TiO2(B) in C2/m, Pd substituting for Ti (5-fold site), 1 in 12
functional: DFT-HSE06
remark: doubtful: the result may have an error that comes from the set-up or the analysis
mean distance from the doped site to its 5 nearest neighbours: 1.957 Å

ordered CuIn0.5Al0.5Te2 in I-4, tetragonal, substitutional germanium impurity at the indium site, 1 in 5
functional: r²SCAN+D3(BJ)-ATM
remark: doubtful
net spin moment of the cell: 0.940 μB

RhMoNbTa in F-43m, cubic, substitutional silver impurity at the rhodium site, 1 in 8
functional: DFT (LDA)
remark: doubtful: it includes the strain energy of another functional's geometry
substitution energy: 1.82 eV

LiBS2 in I-42d, tetragonal
functional: r²SCAN+D3(BJ)
remark: doubtful: it includes the strain energy of another functional's geometry
formation energy: -1.00 eV/atom

double perovskite ReLa2LiO6, (010) slab, 8.5 Å film
functional: DFT-r2SCAN
remark: doubtful: differences from other cells or methods may come from unequal k-meshes, smearings or other settings
largest spin moment on one atom: 1.049 μB

In3Hg2Li3Se3S5 in P1, triclinic
functional: TPSS
remark: doubtful: it includes the strain energy of another functional's geometry
formation energy: -0.73 eV/atom

Ga4NP2As in P3m1, trigonal, (11-20) slab, 5.6 Å film
functional: DFT-HSE06
ionization potential: 5.82 eV

InRu2Hf in P4/mmm, tetragonal, neutral hafnium vacancy, 32-atom cell
functional: DFT-r2SCAN
density of states within about 0.4 eV of the Fermi level: 0.799 states/eV per atom

ordered Ga0.5Al0.5N in Cm, monoclinic
functional: PBEsol+D3
calculated widest gap near the Fermi level: 3.031 eV
calculated gap between filled and empty levels: 3.031 eV

Nb3HfO6 in R-3, rhombohedral, substitutional yttrium impurity at the hafnium site, 1 in 4
functional: DFT-r2SCAN
remark: doubtful: the moment doesn't fit the electron count, so bands are partly filled on this k-mesh
net spin moment of the cell: 0.778 μB
largest spin moment on one atom: 0.078 μB

ordered Mg0.125Cd0.875Te in Cm, monoclinic, substitutional chlorine impurity at the tellurium site (site 3 of 8), 1 in 24
functional: DFT-HSE06
calculated gap between filled and empty levels: 0.000 eV

Sb2AsTeS in C2/m, monoclinic
functional: DFT (LDA)
remark: doubtful: it includes the strain energy of another functional's geometry
formation energy: -0.12 eV/atom

K2Cu2Si3C in I4mm
functional: DFT-r2SCAN
formation energy: 0.62 eV/atom

NiRhYB2C in I-4m2, tetragonal, (100) slab, 5.4 Å film
functional: DFT-r2SCAN
density of states within about 0.2 eV of the Fermi level: 0.379 states/eV per atom

MgIn2 in P-62m, (10-10) surface, 14.5 Å film
functional: DFT (LDA)
work function: 3.68 eV

In2Ag2Au7 in C2/m, monoclinic
functional: DFT-r2SCAN
density of states within about 0.4 eV of the Fermi level: 0.296 states/eV per atom

Mo3V in Immm, orthorhombic, (010) slab, 6.5 Å film
functional: r²SCAN+SOC
surface energy: 3.17 J/m2

Hg4Au3Mg2 in C2/m, monoclinic
functional: WC
density of states within about 0.4 eV of the Fermi level: 0.261 states/eV per atom

Zn3Ni4Ge in I4/mmm, tetragonal, (100) slab, 5.7 Å film
functional: DFT-r2SCAN
density of states within about 0.2 eV of the Fermi level: 0.527 states/eV per atom

ordered CdSe0.8Te0.2 in I-4, tetragonal
functional: DFT-PBEsol
elastic Debye temperature: 177.1 K

ordered ZnGeSb0.5P1.5 in C2, monoclinic
functional: AM05
hole mass (harmonic mean over directions): 0.149 m_e

TiCdK2O4 in I-4, tetragonal, substitutional vanadium impurity at the titanium site, 1 in 4
functional: PBEsol+U
calculated widest gap near the Fermi level: 2.483 eV
calculated gap between filled and empty levels: 0.375 eV

ReLi2Br6 in P-31m, trigonal, sheet, 2 layers
functional: HISS
remark: not the ground state
largest spin moment on one atom: 2.369 μB

ZnCd2SeTe2 in I-4m2, tetragonal, (100) slab, 6.6 Å film
functional: rVV10
ionization potential: 5.31 eV

SrMg2In9 in P4/mmm, neutral In-on-Mg antisite, 24-atom cell
functional: DFT-HSE06
density of states within about 0.4 eV of the Fermi level: 0.388 states/eV per atom

RbCrSe2 in R3m, neutral Se vacancy (site 1 of 2), 28-atom cell
functional: DFT-r2SCAN
mean outward shift of the defect site's first shell of neighbours: 0.170 Å
largest shift of a host atom: 0.170 Å

In6AuNiPt4La6 in P-62m, hexagonal
functional: r²SCAN+rVV10
density of states within about 0.4 eV of the Fermi level: 0.618 states/eV per atom
energy of mixing from La3Pt2NiIn3 and La3Pt2AuIn3 in the P-62m structure: -1.377 meV/atom

HgAg2I4 in I-42m, tetragonal, (101) slab, 11.3 Å film
functional: DFT (LDA)
ionization potential: 6.04 eV

La2Si2O7 in C2/m, monoclinic, (110) slab, 11.4 Å film
functional: DFT-HSE06
calculated smallest direct gap: 5.363 eV

BrCl in Cmcm, orthorhombic
functional: PET-MAD-S 1.6+D3(BJ) (machine-learned potential)
volume: 28.5 Å³/atom

InAl5As6 in P31m, trigonal
functional: GFN1-xTB (tight binding)
transverse speed of sound in a polycrystal: 2.187 km/s
elastic Debye temperature: 260.5 K

PdBa2PH in P2_1/m, monoclinic, (010) slab, 6.6 Å film
functional: DFT-HSE06
calculated smallest direct gap: 1.408 eV